formula  system  method  remark  result
amorphous HfO2 with 6.7 OH per nm², carrying the product of O-H* + RuO4 → O-RuO3(OH)*  H2 adsorbed, in-plane cell area 1.19 nm², pressure of the gas 10 Pa  transition-state theory on rev-vdW-DF2//r2SCAN+rVV10  not checked against measurements; one patch of a glass that a learned potential made  base-10 logarithm of the equilibrium fractional coverage of the intact adsorbate at 250 °C, without reactions -7.2
polar Pca2₁ phase of ZrO2 with 6.25 cat.% Ge  lattice-matched to the polar phase's (001) plane under -1% biaxial strain, own minimum-energy orientation, cation disorder from a single Zr30Ge2O64 SQS  LDA  not checked against measurements  smallest pseudocubic lattice constant 4.948 Å; bpc (apc ≤ bpc ≤ cpc) 5.054 Å; largest of the three pseudocubic cell lengths 5.176 Å